cubic BAs (space group F-43m), +2% biaxial strain in the (001) plane by GFN1-xTB (tight binding) -> calculated bandgap energy 0.97 eV; vs measured: unstrained BAs (zincblende, F-43m): band gap = 1.82 eV